DFT results

At the transition-state theory on ωB97M-V//r2SCAN+rVV10 level, the reaction O-H* + Hf(NMe2)4 → O-Hf(NMe2)3* + HNMe2 (Hf(NMe2)4 = tetrakis(dimethylamido)hafnium) at a full inhibitor layer of phenylphosphonic acid (bound by PhPO3H2 + OH* → PC6H5O3* + H* + H2O; 3.3 per nm²) on OH-terminated amorphous HfO₂ (6.7 OH nm⁻²) (1.19 nm² surface unit cell, gas-phase pressure of 10 Pa) (remark: not checked against measurements; a lower path may exist; one patch of a glass that a learned potential made; with estimated vibrations) shows a log10[k(250 °C)/s⁻¹] for the adsorbed precursor state reacting of -15.2.
According to transition-state theory on ωB97M-V//r2SCAN+rVV10, the reaction N-H* + Ru(dmbd)(CO)3 → N-Ru(CO)3(dmbd·H)* (Ru(dmbd)(CO)3 = tricarbonyl(2,3-dimethylbutadiene)ruthenium) on silicon (100)-(2×1) surface in which every dimer carries one NH₂ group and one hydrogen atom (NH₂ always on the same side of the row) (1.18 nm² surface unit cell, gas-phase pressure of 10 Pa) (remark: r2SCAN+rVV10 missed its lab check on sticking probabilities; a lower path may exist; with estimated vibrations) has a log10[k(250 °C)/s⁻¹] for the adsorbed precursor state reacting of -4.4.
According to transition-state theory on ωB97M-V//r2SCAN+rVV10, the reaction OMe* + RuO4 → RuO4(OMe)* (bound by one of its O in the place of that OMe) on OCH₃-functionalized α-cristobalite SiO₂(101) (4.9 groups nm⁻²) (1.63 nm² surface unit cell, gas-phase pressure of 10 Pa) (remark: r2SCAN+rVV10 missed its lab check on sticking probabilities; with estimated vibrations) has a log10[k(250 °C)/s⁻¹] for the adsorbed precursor state reacting of -3.0.
At the transition-state theory on rev-vdW-DF2//r2SCAN+rVV10 level, the reaction [C5H4N]* + HfCp2Me2 → Me* + [C5H4N]Hf(C5H5)2Me* (HfCp2Me2 = bis(cyclopentadienyl)dimethylhafnium) at a full inhibitor layer of pyridine (bound by pyridine → C5H4N* + ½ H2; 4.7 per nm²), less one molecule per cell, on clean Cu(111) surface (1.48 nm² surface unit cell, gas-phase pressure of 10 Pa) (remark: not checked against measurements; an unconfirmed saddle; with estimated vibrations) shows a log10[k(250 °C)/s⁻¹] for the adsorbed precursor state reacting of -12.6.